Simulation summary

r2SCAN+rVV10 gives strontium ruthenium boride (SrRuB) (space group #129) a modulus of the ruthenium nuclear quadrupole coupling e²Qq/h of 187 MHz, a maximum ruthenium nuclear quadrupole resonance (NQR) frequency of 56.2 MHz, an EFG tensor eigenvalue Vzz for B of 1.76 ×10²¹ V/m², a ηQ(B) of 0.00, a modulus of the boron nuclear quadrupole coupling e²Qq/h of 1.73 MHz and a maximum boron nuclear quadrupole resonance (NQR) frequency of 0.866 MHz.
r²SCAN predicts that scandium iridium oxide (ScIrO4) (space group #14) has a mean atoms-in-molecules (AIM) basin volume for Sc of 8.5 Å³, a mean atoms-in-molecules (AIM) basin volume for Ir of 11.3 Å³ and a mean atoms-in-molecules (AIM) basin volume for O of 11.8 Å³.
r²SCAN predicts that gold scandium oxide (AuScO2) (space group #166) has a modulus of elasticity in shear of 44.2 GPa, an elastic modulus of 121 GPa, a Poisson's ratio σ of 0.37, a ρ_calc of 8.24 g/cm³, a bulk modulus of 142 GPa and an A^U of 3.5.
r²SCAN gives intermetallic Y2Pd2Zn3 (space group #12) an imaginary part of the dielectric constant due to interband transitions at 3 eV of 7.5 and an imaginary part of the dielectric constant due to interband transitions at 5 eV of 6.2.
r2SCAN+rVV10 predicts that Er(OH)2Cl (space group P21/m) has a bulk elastic modulus of 64 GPa.
r²SCAN gives SrMgCu2H6 (space group C2/c) a conduction-band density-of-states effective mass of 0.41 m_e, a CB effective density of states at 300 K of 6.7e+18 cm⁻³, a gap to the next-higher conduction band of 1.16 eV, a hole effective mass mp* of 0.79 m_e, a density of states effective mass of holes of 0.75 m_e and a Nv at 300 K of 1.6e+19 cm⁻³.
r²SCAN gives CsP4H7 (space group #1) a conduction-band density-of-states effective mass of 1.6 m_e, a CB effective density of states at 300 K of 4.9e+19 cm⁻³, a gap to the next-higher conduction band of 0.37 eV, a hole effective mass mp* of 1.8 m_e, a density of states effective mass of holes of 2.0 m_e and a Nv at 300 K of 7.3e+19 cm⁻³.
r²SCAN predicts that strontium platinum zinc silicide (Sr2Pt4Zn3Si) (space group #115) has a density of states at the Fermi level with spin-orbit coupling of 0.44 per eV per atom.
r²SCAN gives intermetallic Y3Sc2Mg3 (space group #71) a Fermi-level DOS projected onto Y 4d orbitals (per eV per Y atom) of 1.48 and a Fermi-level DOS projected onto Sc 3d orbitals (per eV per Sc atom) of 1.26.
r²SCAN gives intermetallic CaMgZn17 (space group #160) a hyperbolic bandwidth of 0.00 eV and an avg. Im ε_inter for λ from 800 to 2500 nm of 73.
r²SCAN predicts that rhodium bismuth arsenide (Rh3Bi2As) (space group #36) has a C_abs/V of a small sphere in water (400–700 nm) of 12 μm²/μm³ and a C_abs/V of a small sphere in water (700–1350 nm) of 4.0 μm²/μm³.
r²SCAN gives Ag3VS4 (space group Pmn21) an EFG tensor eigenvalue Vzz for V of -0.28 ×10²¹ V/m², a ηQ(V) of 0.87, a modulus of the vanadium nuclear quadrupole coupling e²Qq/h of 0.352 MHz and a maximum vanadium nuclear quadrupole resonance (NQR) frequency of 0.069 MHz.